Calculated properties

DFT-HSE06 run on δ′-strontium metasilicate, B_Si center (site 1 of 2), 1 in 8 finished: calculated max. energy gap near EF = 3.716 eV, calculated highest occupied to lowest unoccupied eigenvalue gap = 2.668 eV, net spin magnetisation per cell = 1 Bohr magnetons, highest spin magnetic moment among all atomic sites = 0.386 Bohr magnetons
HISS run on SiC (silicon carbide), P_Si center in a sheet, 4.17% P finished: calculated max. energy gap near EF = 2.343 eV, calculated highest occupied to lowest unoccupied eigenvalue gap = 1.190 eV, net spin magnetisation per cell = 1 Bohr magnetons, highest spin magnetic moment among all atomic sites = 0.177 Bohr magnetons